PBEsol with spin–orbit coupling run on LaRh2Sn2 [P4/nmm] finished: superconducting gap Δ = 0.26 meV, relative variation of the superconducting energy gap Δ = 45 %, London magnetic penetration depth = 66 nm, coherence length = 210 nm, γ (with electron-phonon mass enhancement) = 13 mJ/(K² mol of formula units), total density of states at E_F (spin up + spin down) = 0.69 per eV per atom
DFT-r2SCAN run on normal spinel magnesium orthostannate, at T = 600 K finished: median mean free path Λ of thermal energy carriers = 56 nm, median velocity of the phonons responsible for heat conduction = 4.0 km s⁻¹, thermal-conductivity-weighted median phonon lifetime = 10 ps
r²SCAN+rVV10 run on RbMgAuSe2 [Cmme], at 300 K finished: median mean free path Λ of thermal energy carriers = 2.4 nm, median velocity of the phonons responsible for heat conduction = 1.4 km s⁻¹, thermal-conductivity-weighted median phonon lifetime = 2.9 ps
DFT-r2SCAN run on Ag2CrS2F [P-3m1] (remark: without LO-TO splitting) finished: top zone-centre optical mode = 340 cm-1
r²SCAN+rVV10 and r²SCAN run on Ag2SrSiSe4 [I222] (remark: signs depend on the cell's orientation) finished: e14 coefficient = 0.10 C/m², e25 coefficient = -0.01 C/m², e36 coefficient = -0.03 C/m²
HSE06 with spin–orbit coupling run on HfCa6O8 [Fm-3m], hole transport finished: thermoelectric power at 300 K and a carrier density of 1e+18 cm⁻³ = 739 uV/K, thermoelectric power at 300 K and a carrier density of 1e+19 cm⁻³ = 541 uV/K, thermoelectric power at 300 K and a carrier density of 1e+20 cm⁻³ = 345 uV/K, thermoelectric power at 300 K and a carrier density of 1e+21 cm⁻³ = 163 uV/K
DFT-r2SCAN run on Y3O2F5 [Pnma], at T = 300 K finished: κ_L = 2.9 W/(m·K), k_L (no isotope scattering) = 2.9 W/(m·K), κ_L at 100 nm grain size = 2.4 W/(m·K), thermal diffusivity α (lattice only) = 1.1 mm²/s, constant-volume heat capacity = 2.68 MJ/(m³ K), heat-capacity-weighted anharmonic linewidth (% of frequency) = 3.0
DFT-r2SCAN run on potassium lutetium sulfide (KLuS2) [R-3m], at T = 300 K finished: median mean free path Λ of thermal energy carriers = 28 nm, median velocity of the phonons responsible for heat conduction = 2.2 km s⁻¹, thermal-conductivity-weighted median phonon lifetime = 12 ps